Calculated properties

Task: estimate the r²SCAN result for K2Cd2STeSe (Cm) (remark: doubtful).
Answer: harmonic average of the effective mass of holes over crystal directions 0.571 mₑ